First-principles data

Ti(HBr)NBr2 adsorbed on N/Ti-terminated TiN(100) was studied in rev-vdW-DF2 (remark: a bond is so stretched that an adsorbate may be little more than its pieces; some starts fell apart, so it may be short-lived), where its Ti–N bond length in the adsorbate equals 1.72 Å.